First-principles data

NaPbIrH6 (F-43m) by r²SCAN → electron effective mass 0.49 electron masses
Sc3Rh2In3 (P-62m) by GGA-PBEsol → density of states within about 0.4 eV of the Fermi level 0.624 states/eV per atom
Sr4OCl6 (P63mc), K_Sr center (10-fold site), on 1 of 16 sublattice sites by GGA-PBEsol → net spin moment of the cell 1 μB, largest spin moment on one atom 0.477 μB
RuGa2 (Fddd), (001) surface, 8.7 Å film by r²SCAN+D3(BJ)-ATM → theoretical band gap 0.00 eV; vs lab value: bulk RuGa2 (Fddd): band gap 0.42 eV
RbCrVCl6 (P312) by GGA-PBEsol → lowest optical phonon at the zone centre (negative if imaginary) 56.96 cm⁻¹
TlBr (P63/mmc) by WC → theoretical band gap 2.14 eV; vs lab value: TlBr (cubic, Pm-3m): band gap 2.68 eV (298 K)
RuPt12Pd3 (P4/mmm), Vac_Pt× center (site 4 of 5), cell size N_atoms = 32 by GGA-PBEsol → density of states within about 0.4 eV of the Fermi level 1.445 states/eV per atom
TeS2 (C2), 2D sheet, 4-layer-thick film by r²SCAN+D4 → ionization energy 5.69 eV